Simulation summary

Pb2SSe (space group P4/nmm), neutral Se-on-Pb antisite (next to 5 S and 1 Se), 32-atom cell, from the pure elements by r2SCAN meta-GGA => defect formation enthalpy ΔH$_{f}$ 3.04 eV
GaRh$_{7}$ (space group No. 225), neutral $\mathrm{B_{i}}$, 32-atom cell by r2SCAN meta-GGA => largest displacement of a host atom 0.214 Å